Calculated properties

Within r²SCAN on HSE06 geometries, the (Al_Hf + N_O) complex in ZrHfO4 (Pc, no. 7) (polar orthorhombic phase, Hf and Zr in alternate (001) planes, charge -1, spin 1/2, on the O site with 2 Hf and 1 Zr at a mean 2.11 Å, about C1 symmetry, nucleus: O with 2 Zr at 2.04 to 2.14 Å and 1 Hf at 2.13 Å, 2.89 Å from the atom with the most spin) (remark: this charge is never the stable one; in a test radical the isotropic part was over 25% off the all-electron value) is found to have an isotropic hyperfine interaction with the oxygen-17 nucleus of -8.66 MHz and a ¹⁷O anisotropic HFCC A_aniso (A∥ = A_iso + 2A_aniso) of -3.51 MHz.